{"compound": "Sn in bcc Mo at the Σ = 3 symmetric tilt boundary, GB plane (112), rotation axis [1-10]", "system": "0.73 nm² per solute atom", "method": "r2SCAN", "remark": "this method missed its lab check", "lowest segregation energy, referenced to a substitutional site in bulk Mo (negative values favour segregation) [eV]": -0.26}